Calculated properties

Within RPBE on rescaled r²SCAN geometries, cleavage through a sheet of Si on Cu sites in the (100) plane of Cu (Fm-3m) (3.92 Si per nm² or 1 per 4 primitive cells of the plane, neutral cell, cut between atomic planes 1.79 Å apart) (remark: not checked against measurements) is found to have an energy per unit cross-sectional area to cleave into two relaxed surfaces of 2.40 J m-2. The reaction Hf(Me2amd)* + F* + H(Me2amd)(g) → Hf(Me2amd)2* + HF(g) (Me2amd = N,N'-dimethylacetamidinate) at a top Hf atom (originally bonded to 6 F) on HfF₄ (1̄11) (1.78 nm² surface cell) was studied in RPBE//r²SCAN+rVV10 (remark: not checked against measurements), where its ligand-uptake reaction energy equals 1.21 eV. Within r²SCAN with HSE06 band edges, an interstitial manganese atom in B3 AlP (growth conditions chosen to minimise the dopant's formation energy, Mn chemical potential -0.41 eV referenced to the element) (remark: a lower state may be missing; not checked against measurements) is found to have a defect formation energy at the valence band maximum (q = +2) of -0.82 eV, a defect formation energy at the valence band maximum (q = +1) of 0.58 eV, a defect formation energy at the valence band maximum (q = 0) of 2.52 eV, a defect formation energy at the valence band maximum (q = -1) of 5.13 eV and a ΔH_f (E_F = E_VBM + E_g/2) of 1.46 eV. Mg- and W-codoped o-Hf₀.₅Zr₀.₅O₂ (Pca2₁), Mg at 3.12% and W at 3.12% of the cation sublattice (σ = 0, one Hf₁₅Zr₁₅MgWO₆₄ SQS supercell, coherent polarization reversal with polar/spacer layer exchange) was studied in HSE06 on r²SCAN+rVV10 geometries (remark: not checked against measurements; may be too low, as this method's own top may lie elsewhere; another path to the same state is lower), where its switching barrier E_b equals 29.8 meV per formula unit. a V_N–H complex near the Al₂SiO₅/GaN(0001) interface (0.8 Å deep in GaN, interface 2, N-face (0001̄) GaN/Al₂SiO₅) was studied in HSE06 (remark: one site in one model; includes a wider rearrangement of the stack; the passivant doesn't stay bonded at the defect; its depth differs with its charge; not checked against measurements), where its energy released on binding a free H atom, with the defect in charge state +2 both before and after equals 3.73 eV, its E_b vs. free H atom (E_F = E_V of GaN, positive when bound) equals 4.12 eV and its energy cost of removing the bound H as a free atom with E_F at mid-gap of GaN equals 2.83 eV. Within r2SCAN, an O atom (bonded to 2 In and 1 Ga; 2.86 Å from the defect) at an O vacancy (charge +2; the missing O was bonded to 2 In and 1 Ga; nearest metals Ga at 2.3 Å, In at 2.5 Å, In at 2.5 Å, Ga at 2.6 Å and In at 2.9 Å) in amorphous In-Ga oxide (In:Ga = 3:1) (remark: such values missed their lab check; a learned potential made the glass) is found to have a NQCC C_Q for ¹⁷O of 4.68 MHz and an electric field gradient asymmetry parameter of 0.15. Within r²SCAN+rVV10, the etch step (*Si)GeCl3 + H(g) → *Si• + GeHCl3(g) (H• breaking the last Ge-Si back bond, from the Ge side; once the site has reacted with 2 Cl2) on Si₀.₅Ge₀.₅(100)-(2×1) slab with every dimer atom bonded to a single Cl (one Ge at the site coordinated before the step to Cl at 2.17, 2.17 and 2.17 Å and Si at 2.52 Å, 1.22 nm² simulation cell) (remark: includes the strain of a crowded layer; one random arrangement of the alloy) is found to have a zero-point correction to the adsorption energy before reaction of 0.03 eV. Within binary-encounter-Bethe (BEB) theory on G0W0 levels//ωB97X-D3(BJ), gaseous AuCl(CNMe) (name: chloro(methyl isocyanide)gold) (remark: not checked against measurements) is found to have a maximum total EI cross section of 16.9 Å² and an electron energy E_max at peak ionization cross section of 74 eV.